{"formula": "Y2Ga3", "sg": "Cmcm", "xc": "r2SCAN meta-GGA", "volumetric mass density [g/cm^3]": 5.81, "energy above the lowest-energy combination of other phases [meV/atom]": 0, "E_coh [eV/atom]": 4.13, "density of states at the Fermi energy [per eV per atom]": 0.41}
{"formula": "Ca3Au", "sg": "Pnma", "xc": "r2SCAN meta-GGA", "volumetric mass density [g/cm^3]": 4.00, "energy above the lowest-energy combination of other phases [meV/atom]": 1, "E_coh [eV/atom]": 2.92, "density of states at the Fermi energy [per eV per atom]": 0.87}